First-principles data

thermal ALD of Mo on Mo(111) from Mo((CH3)3CN)2(N(CH3)2)2, then O3, then H2, doses: 10 Pa for 2 s then 100 Pa for 10 s then 100 Pa for 10 s, with 5 s purges by a mean-field microkinetic model on optB88-vdW//rev-vdW-DF2 (worse than guessing on published processes) (remark: this model missed its lab check; the model has no sink for the precursor's carbon, so any that stays limits growth; saturation is unsure, as dense layers rebuild the surface; no growth of Mo, with solid MoO2 favoured; that may be false, as this functional puts deposition too far uphill) → net Mo loading per cycle at T = 100 °C 0.00 atoms/nm², net Mo loading per cycle at T = 200 °C 0.00 atoms/nm², net Mo loading per cycle at T = 300 °C 0.00 atoms/nm²
gaseous InH2(OSiMe3), name: dihydrido(trimethylsiloxo)indium by ωB97X-D3(BJ) → ZPE correction 3.476 eV
WF₃Cl₃ → WF₂Cl₃ + F (gas phase) by B2GP-PLYP-D3(BJ)//ωB97X-D3(BJ) (remark: not checked against measurements) → BDE at 0 K 4.17 eV
gas-phase reaction RhH(PF3)4 + NH3 → Rh(NH2)(PF3)4 + H2 by r2SCAN-D4//PBE0-D3(BJ) (remark: not checked against measurements; a species has a lower, rearranged form) → reaction enthalpy at 298 K 259.8 kJ/mol
reaction Ti(CH3CH(CH3)O)* + H* → Ti* + CH3CH(CH3)OH* on Si-terminated C54-TiSi2(111) by harmonic transition-state theory on rev-vdW-DF2 (remark: this method missed its lab check on barriers; the saddle is only one stage's, and another may be higher; DFT didn't follow the whole path) → log10 of the forward rate constant in site⁻¹ s⁻¹ at 200 °C and unit coverages -8.2, log10 of the forward rate constant in site⁻¹ s⁻¹ at 300 °C and unit coverages -4.5, log10 of the forward rate constant in site⁻¹ s⁻¹ at 400 °C and unit coverages -1.9, common logarithm of the rate constant of the back reaction in s⁻¹ per site, at 300 °C and unit coverages 11.7
indium-doped wurtzite AlN (16.7% of cation sites), (0001) growth plane, -3% biaxial strain, one quasi-random Al₄₀In₈N₄₈ simulation cell, free of domain walls by LDA (remark: the same calculation in r2SCAN+rVV10 missed its lab check) → piezoelectric strain coefficient d33,f of a clamped thin film, normal to the film plane 2.27 pm/V
gaseous SF3, name: sulfur trifluoride by ωB97M-V//ωB97X-D3(BJ) → S 3p component of the MO hosting the attached electron after geometry relaxation of the anion 74 %, F 2p component of the MO hosting the attached electron after geometry relaxation of the anion 25 %, excess-electron orbital RMS radius (optimised anion) 1.4 Å
scandium-doped wurtzite GaN (50% of cation sites), (0001)-oriented film at -1% epitaxial strain, biaxial, one Ga₂₄Sc₂₄N₄₈ special quasirandom structure, uniform switching through the hexagonal layered (h-BN-type) phase by r2SCAN+rVV10 (remark: this method missed its lab check; real films switch at far lower fields) → homogeneous-switching coercive field from the path's steepest slope, forward 18.9 MV/cm, Ec (intrinsic, max. path slope, backward) 18.7 MV/cm
H-containing amorphous SiBCN (8 at.% H, simulated as Si₂₈B₂₄N₅₄C₈H₁₀), reaction B-C + H2 → B-H + H-C of one molecule with one B-C bond, at one 1.57 Å bond taken as typical, where the attacked boron bonds to 2 N and 1 C and the departing carbon to 2 B and 2 Si, making angles of 108°, 113° and 114° with the bond by PBE0-D3(BJ) on r2SCAN+rVV10 geometries (remark: barely checked against measurements; the glass is a bond-switching model; other bonds change too; this glass's gap and easiest reactions may be those of defects; probably about 0.2 eV too low, to judge by coupled cluster on molecules) → energy of the activated complex relative to the free gas and the bare glass 1.84 eV, activation energy relative to the molecule's lowest-energy state next to the bond 1.56 eV
monolayer MoS₂ with 2.9 × 10¹⁴ cm⁻² of adsorbed fluorine, reaction 1/2 F2(g) → F(surface), 1.40 nm² surface cell by r2SCAN+rVV10 (remark: not checked against measurements; a rebuilt layer, which a real surface needn't reach; its electronic state is in doubt) → average reaction energy from zero to this coverage -1.36 eV, interval-averaged reaction energy (coverage from 1.4/nm² to the current coverage) -1.78 eV
amorphous SiO₂ with 4.1 OH groups/nm², C atom (in a molecule with no bond to the surface; bonded to 2 H and 2 C) of intact adsorbed (2,4-dimethylpentadienyl)(ethylcyclopentadienyl)ruthenium, areal coverage of 0.69 per square nanometer by r2SCAN ΔSCF on r2SCAN+rVV10 geometries (remark: its lab check passed, but had no case like this; one small patch, and a learned potential made the glass; the surface is metastable, as it has a lower form) → binding energy Eb of the carbon 1s level with respect to the vacuum level of the surface without adsorbates (calibrated to one measured line) 290.17 eV
Ti(CH₃) adsorbed on Al-terminated γ-TiAl(110) by optB88-vdW//rev-vdW-DF2 (remark: the same calculation in rev-vdW-DF2 missed its lab check) → formation energy w.r.t. Ti(s) + CH₄(g) + H₂(g) 0.44 eV
MoCoB in Pnma, r2SCAN-relaxed structure, b < a < c by PBEsol → specific Sharvin conductance, (001) plane 0.187 ×10¹⁵ S/m², specific Sharvin conductance, (100) plane 0.208 ×10¹⁵ S/m², specific Sharvin conductance, (010) plane 0.260 ×10¹⁵ S/m², specific Sharvin conductance, (110) plane 0.247 ×10¹⁵ S/m², specific Sharvin conductance, (101) plane 0.201 ×10¹⁵ S/m², specific Sharvin conductance, (011) plane 0.255 ×10¹⁵ S/m²
H-precovered 4H-SiC(0001) surface with bilayer steps, bare only where the reaction needs open sites, reaction H2(g) + Cl* → H* + HCl(g) (exchange with a surface group; the two bonds swap partners) at a surface C atom at a step's edge, neighbouring C site occupied by H, cell area 2.62 nm² by rev-vdW-DF2//r2SCAN+rVV10 (remark: not checked against measurements) → adsorption energy prior to reaction, negative for binding -0.06 eV
Si(111), with one Br on each top Si atom, etch step (*Si)2SiBr2 → the surface without it + SiBr2(g) (SiBr2 leaving; once the site has reacted with 1 HBr), 1.15 nm² cell by transition-state theory on r2SCAN+rVV10 (remark: this method missed its lab check on barriers; includes the strain of a crowded layer; other bonds change too) → log10 of the rate coefficient for barrier crossing in s⁻¹ at 25 °C -1.5, log10 of the rate coefficient for barrier crossing in s⁻¹ at 250 °C 5.1, log10 of the rate coefficient for barrier crossing in s⁻¹ at 600 °C 8.6
molybdenum disilicide in I4/mmm, titanium diffusing interstitially by r2SCAN → magnetic moment of Ti at the transition state 0.0 Bohr magnetons, relaxation volume at the saddle point 26.0 Å^3, minimum Ti-Si distance at the transition state 2.09 Å, minimum Ti-Mo distance at the transition state 2.44 Å